Calculated properties

1. L12 CoNi3 (Pm-3m): r2SCAN reflectivity (450 nm) 69 %, reflectivity (550 nm) 68 %, reflectivity (633 nm) 70 %, reflectivity (650 nm) 70 %
2. intermetallic MgZr3Ti2 (No. 123): r2SCAN reflectivity (450 nm) 61 %, reflectivity (550 nm) 61 %, reflectivity (633 nm) 61 %, reflectivity (650 nm) 61 %
3. PdPt4Zn5 (P4/mmm): r2SCAN reflectivity (450 nm) 52 %, reflectivity (550 nm) 57 %, reflectivity (633 nm) 60 %, reflectivity (650 nm) 60 %
4. intermetallic Ti4Fe3Pd (No. 123): r2SCAN reflectivity (450 nm) 46 %, reflectivity (550 nm) 49 %, reflectivity (633 nm) 55 %, reflectivity (650 nm) 57 %